First-principles data

Ti-Ga-Al compound TiGaAl [P-6m2]
functional: PET-OMAD-S (machine-learned potential)
C44: 72.83 GPa
Poisson's ratio (Voigt–Reuss–Hill average): 0.287
longitudinal wave velocity of the polycrystalline aggregate: 5.907 km/s
shear sound speed (polycrystalline): 3.227 km/s
Debye temperature from elastic constants: 430.2 K

BaSrSn2Se4 [P2/m]
functional: DFT-PBEsol
Debye temperature from elastic constants: 230.6 K

ordered Sn0.5Ge0.25Si0.25 [P3m1], (11-20) plane strained biaxially by -0.75%
functional: DFT-PBEsol
average volume per atom: 27.4 Å³ per atom

HgCd3S3Se [R3m], constrained to the HgZn3S3Se lattice
functional: DFT-r2SCAN
remark: without LO-TO splitting
ω_max(Γ): 374 cm⁻¹